Simulation summary

Task: estimate the DFT (PBEsol) result for a single Mn adatom on clean InP(110) (remark: the same calculation in r2SCAN+rVV10 missed its lab check on metal adatoms; the adatom is metastable, as it's lower once it enters or rearranges the surface).
Answer: adsorption energy relative to the free atom (negative = bound) -2.792 eV

Q: What does HSE06+D3(BJ)//r²SCAN+rVV10 give for a single Au adatom on monolayer WS₂ under 3% of biaxial tension (remark: the same calculation in r2SCAN+rVV10 missed its lab check on metal adatoms)?
A: The adsorption energy relative to the free atom (negative = bound) is -0.882 eV.

Task: estimate the r²SCAN+rVV10 result for a single W adatom on two layers of pseudomorphic Pd on Cu(100) (remark: this method missed its lab check on metal adatoms; a lower site may have been missed; the adatom is metastable, as it's lower once it enters or rearranges the surface; the adatom is partly embedded, or the surface buckles under it; the added element's arrangement is assumed).
Answer: adsorption energy relative to the free atom (negative = bound) -7.670 eV

Task: estimate the DFT (PBEsol) result for a single Au adatom on the bare wurtzite ZnO(101̄0) surface (remark: the same calculation in r2SCAN+rVV10 missed its lab check on metal adatoms).
Answer: adsorption energy relative to the free atom (negative = bound) -1.531 eV

Task: estimate the r²SCAN+rVV10 result for a single Ag_ad on Si(111) with all top-layer Si atoms singly F-terminated (remark: this method missed its lab check on metal adatoms; may depend on the cell and k-mesh; an idealized termination).
Answer: adsorption energy relative to the free atom (negative = bound) -0.741 eV

Task: estimate the r²SCAN+rVV10 result for Ni/W(211) (single adatom) (remark: this method missed its lab check on metal adatoms; the program warned about an electronic state; the slab's magnetism may be an artefact).
Answer: adsorption energy relative to the free atom (negative = bound) -5.062 eV

Q: What does RPBE give for an V adatom on V(110) (remark: the same calculation in r2SCAN+rVV10 missed its lab check on metal adatoms; functionals disagree on its spin; the slab's magnetism may be an artefact)?
A: The adsorption energy relative to the free atom (negative = bound) is -4.122 eV.

Q: What does DFT (PBEsol) give for Mn/Pt(100) (single adatom) (remark: the same calculation in r2SCAN+rVV10 missed its lab check on metal adatoms)?
A: The adsorption energy relative to the free atom (negative = bound) is -5.209 eV.

Task: estimate the DFT (PBEsol) result for one Co adatom on strained Al(111) (εxx = εyy = +1.5%) (remark: the same calculation in r2SCAN+rVV10 missed its lab check on metal adatoms; the adatom is metastable, as it's lower once it enters or rearranges the surface; functionals disagree on its spin).
Answer: adsorption energy relative to the free atom (negative = bound) -4.636 eV

Q: What does RPBE give for an isolated Ti adatom on strained Ag(111) (in-plane εxx = εyy = −3%) (remark: the same calculation in r2SCAN+rVV10 missed its lab check on metal adatoms)?
A: The adsorption energy relative to the free atom (negative = bound) is -2.055 eV.

Q: What does r²SCAN+rVV10 give for N/Au(111) (single adatom) (remark: not checked against measurements)?
A: The adsorption energy relative to the free atom (negative = bound) is -2.241 eV.

Task: estimate the RPBE result for a single Si adatom on Rh(110) (remark: not checked against measurements).
Answer: adsorption energy relative to the free atom (negative = bound) -6.020 eV

Task: estimate the rev-vdW-DF2 result for one chromium atom adsorbed on the bare (0001) face of β-phase Si₃N₄ (remark: the same calculation in r2SCAN+rVV10 missed its lab check on metal adatoms; the adatom is metastable, as it's lower once it enters or rearranges the surface; it lies within the top layers, so is no ordinary adatom; functionals disagree on its spin; the surface is metastable, as it has a lower form).
Answer: adsorption energy relative to the free atom (negative = bound) -4.100 eV

Q: What does rev-vdW-DF2 give for a single Nb adatom on bare NiSi(010), in the setting Pnma, whose b is the shortest axis (remark: the same calculation in r2SCAN+rVV10 missed its lab check on metal adatoms; the adatom is only metastable, as it can enter the surface; the thin slab distorts; the surface is metastable, as it has a lower form)?
A: The adsorption energy relative to the free atom (negative = bound) is -6.998 eV.

Q: What does DFT (PBEsol) give for one In adatom on bare α-quartz SiO₂(0001) with a siloxane-closed (Si–O–Si) termination (remark: the same calculation in r2SCAN+rVV10 missed its lab check on metal adatoms)?
A: The adsorption energy relative to the free atom (negative = bound) is -0.147 eV.